Simulation summary

| crystal | symmetry | system | theory | remark | result |
|---|---|---|---|---|---|
| Ag2 Ra1 S4 Sn1 | I222, No. 23 | - | SCAN | - | hole mass (harmonic mean over directions) 0.508 m_e |
| InSnI3 | R-3 | - | SCAN | - | hole mass (harmonic mean over directions) 0.463 m_e |
| Li3VS3Se | R3m | - | DFT-PBEsol | doubtful | hole mass (harmonic mean over directions) 1.798 m_e |
| Lu4 O2 S2 Te3 | C2, No. 5 | - | mBJ | - | hole mass (harmonic mean over directions) 0.344 m_e |
| CsRb2I3Br6 | C2/m | - | DFT-r2SCAN | doubtful | hole mass (harmonic mean over directions) 1.379 m_e |
| FrMnBr3 | P63/mmc | - | DFT-r2SCAN | not the ground state; doubtful | hole mass (harmonic mean over directions) 1.288 m_e |
| Cu1 Hf1 In1 S3 | P2₁/m, No. 11 | - | DFT-PBEsol | - | hole mass (harmonic mean over directions) 0.424 m_e |
| ordered Mg₀.₅Cd₀.₅SnO₃ | R3, No. 146 | - | DFT-HSE06 | - | hole mass (harmonic mean over directions) 2.254 m_e; energy of mixing from CdSnO3 and MgSnO3 in the R-3 structure 10.20 meV/atom |
| kermesite (Sb₂OS₂) | - | two-dimensional (2D) nanosheet, 2 monolayers | rev-vdW-DF2 | - | hole mass (harmonic mean over directions) 1.877 m_e |
| Br3 Y1 | R-3, No. 148 | - | rVV10 | - | hole mass (harmonic mean over directions) 0.883 m_e |
| C2 Mn1 O6 | R-3, No. 148 | - | r2SCAN+rVV10 | - | hole mass (harmonic mean over directions) 1.769 m_e; largest spin moment on one atom 2.692 μB |
| Tl2AlGaSe4 | I-42m | - | BLYP | - | hole mass (harmonic mean over directions) 0.828 m_e; highest zone-centre vibration of the computed cell 339.7 cm⁻¹ |
| Nb3 O10 V1 | Pm, No. 6 | - | r2SCAN+D3(BJ) | - | hole mass (harmonic mean over directions) 2.120 m_e |
| As1 Na10 O8 P1 Te2 | P-4m2, No. 115 | - | DFT-r2SCAN | doubtful | hole mass (harmonic mean over directions) 1.839 m_e |
| ScSbS3 | P21/m | - | r2SCAN+rVV10 | - | hole mass (harmonic mean over directions) 0.591 m_e |
| ordered HMg₀.₅Hg₀.₅OF | Pm, No. 6 | - | DFT-r2SCAN | doubtful | hole mass (harmonic mean over directions) 2.172 m_e |
| ordered Mg₀.₈Zn₀.₂S₀.₈Se₀.₂ | Cm, No. 8 | - | HLE17 | - | hole mass (harmonic mean over directions) 0.591 m_e |
| Al2 Ga3 N1 P4 | Cm, No. 8 | - | DFT-r2SCAN | - | hole mass (harmonic mean over directions) 0.296 m_e |
| ordered Cd₀.₂₅Zn₀.₂₅Hg₀.₅S₀.₂₅Te₀.₇₅ | Amm2, No. 38 | - | DFT-r2SCAN | doubtful: the gap is so narrow that the bands may be inverted | hole mass (harmonic mean over directions) 0.074 m_e |
| RbAlSbH | R3m | - | DFT-PBEsol | doubtful | hole mass (harmonic mean over directions) 0.271 m_e |
| Si3GeS8 | I-42m | - | HSE06+D3(BJ) | - | hole mass (harmonic mean over directions) 0.896 m_e |
| In1 Te1 | R-3m, No. 166 | two-dimensional (2D) nanosheet, 3 monolayers | DFT (LDA) | - | hole mass (harmonic mean over directions) 1.461 m_e |
| Cd2 Mg1 O6 Zn3 | P31m, No. 157 | - | DFT-r2SCAN | - | hole mass (harmonic mean over directions) 0.610 m_e |
| BiTeCl | P63mc | sheet, 1 layer | DFT-PBEsol | - | hole mass (harmonic mean over directions) 1.276 m_e |